Computed values

Task: estimate the DFT-r2SCAN result for NaLiLu2O4 (Pmma).
Answer: ΔEf -3.1 eV atom⁻¹

Q: What does DFT-r2SCAN give for HfSnSeS2 (Pnma)?
A: The ΔEf is -1.2 eV atom⁻¹.

Task: estimate the DFT-r2SCAN result for Ca3Pd (Pnma).
Answer: ΔEf -0.4 eV atom⁻¹

Q: What does DFT-r2SCAN give for Li17Fe6N12 (I222)?
A: The ΔEf is -0.5 eV atom⁻¹.

Task: estimate the r2SCAN+rVV10 result for Ba2AuSbO3 (P3m1).
Answer: ΔEf -1.8 eV atom⁻¹

Q: What does DFT-r2SCAN give for SrMn2Bi2 (P-3m1)?
A: The ΔEf is -0.5 eV atom⁻¹.

Q: What does DFT-PBE give for Lu2MgGeO6 (P21/c)?
A: The ΔEf is -2.8 eV atom⁻¹.

Q: What does r2SCAN+U give for FeZrCl6 (P-31c)?
A: The ΔEf is -1.8 eV atom⁻¹.

Q: What does DFT-PBE give for Cr4GaB4 (Immm)?
A: The ΔEf is -0.4 eV atom⁻¹.

Q: What does DFT-PBEsol give for UPt2GaSi (P4/nmm)?
A: The ΔEf is -0.7 eV atom⁻¹.

Q: What does DFT-r2SCAN give for GdSF (P4/nmm)?
A: The ΔEf is -3.3 eV atom⁻¹.

Q: What does r2SCAN+U give for Ba2CrUO6 (Fm-3m)?
A: The ΔEf is -3.2 eV atom⁻¹.